Calculated properties

- the reaction MoCl5* + SiI3* → MoCl4* + SiClI3* on Si-terminated tetragonal MoSi2(112): harmonic transition-state theory on optB88-vdW//rev-vdW-DF2 (remark: the same calculation in rev-vdW-DF2 missed its lab check on barriers; an adsorbate has partly split; close to its periodic image, so may depend on the cell's size; a much lower path may exist; only an estimate, as no saddle converged; further bonds break past the saddle) base-10 logarithm of the per-site reverse rate constant in s⁻¹ at 300 °C and unit coverages -2.5